Simulation summary

Q: What does rVV10 give for neutral V_Zr (site 1 of 2) in HfZrSe2Te2 [P3m1] (48 atoms per supercell) (remark: doubtful: the cell, or its vacuum, may be too small for this result)?
A: The density of states within about 0.4 eV of the Fermi level is 0.277 states/eV per atom.

Q: What does MS-B86bl give for a (110)-oriented film of HfZrCSi (thickness ≈ 12 Å, indices referred to the ordered cell)?
A: The work function is 4.4 eV.

Task: estimate the r2SCAN result for Hg_Au in Pd2AuZn [P4/mmm] (on 1 of 8 sublattice sites).
Answer: lattice constant a 2.959 Å, lattice constant c 6.909 Å, mean distance from the doped site to its 12 nearest neighbours 2.894 Å and change in volume per atom 0.482 %

Task: estimate the PBEsol result for Be_Zn in zinc silicate-II (on 1 of 8 sublattice sites).
Answer: calculated widest gap near the Fermi level 2.831 eV and calculated gap between filled and empty levels 2.831 eV
Measurements on undoped Zn2SiO4 (willemite, R-3) find a band gap of 5.4 eV.

Task: estimate the HSE06 result for Pb2STe [R3m].
Answer: lattice constant a 4.306 Å, lattice constant c 24.02 Å, density 7.413 g/cm³, mean distance to the nearest neighbour 2.944 Å and shortest distance between two atoms 2.829 Å

Q: What does vdW-DF-cx give for a neutral Zn vacancy (11-fold site) in SrAu4Zn6 [P-6m2] (33-atom cell, from the pure elements) (remark: doubtful: it includes the strain energy of another functional's geometry)?
A: The defect formation energy is 1.4 eV.

Task: estimate the rev-vdW-DF2 result for the BaMg2AgSi (100) surface [I4mm] (thickness t = 6.8 Å).
Answer: density of states within about 0.2 eV of the Fermi level 0.638 states/eV per atom

Q: What does optB88-vdW give for Bi_Mo (site 2 of 2) in TiMo2TaSe8 [Pmm2] (on 1 of 8 sublattice sites)?
A: The density of states within about 0.4 eV of the Fermi level is 0.521 states/eV per atom.

Task: estimate the HSE06 result for As substituting for Te (site 5 of 7) in MgCd5HgTe7 [P1] (1 in 14).
Answer: calculated widest gap near the Fermi level 1.307 eV and calculated gap between filled and empty levels 0.000 eV

Task: estimate the rev-vdW-DF2 result for Hf2TiSi2 [C2/m] (remark: doubtful: it includes the strain energy of another functional's geometry).
Answer: energy of formation -0.7 eV per atom

Task: estimate the r2SCAN+rVV10 result for the Sc3BiS6 (010) surface [P21/m] (thickness t = 7.5 Å).
Answer: electron affinity 4.2 eV

Task: estimate the r2SCAN result for V4TiNbGa4 [P4/m].
Answer: volume 15 Å³ per atom

Task: estimate the rev-vdW-DF2 result for TaNi2S3 [P21/m].
Answer: density of states within about 0.4 eV of the Fermi level 0.641 states/eV per atom

Q: What does r2SCAN give for a (100) film of V2WSi2 (about 10 Å thick (on the ordered crystal's own axes))?
A: The density of states within about 0.2 eV of the Fermi level is 0.690 states/eV per atom.

Q: What does HSE06+D3 give for Pd3V2S8 [P-3m1]?
A: The volume is 23 Å³ per atom.

Task: estimate the r2SCAN result for neutral V_Cu (site 2 of 4) in Au3Cu4InSn8 [P3m1] (48 atoms per supercell).
Answer: density of states within about 0.4 eV of the Fermi level 0.401 states/eV per atom